- monoclinic HfO2 [P21/c], interstitial Ag, net spin 0 μB at charge +3 and 1 μB at charge +2: r2SCAN meta-GGA (remark: such barriers missed their lab check, and real ones can be far lower) ΔE_b for electron capture, q = +3 (classical, from potential energy curves along the configuration coordinate) 1.91 eV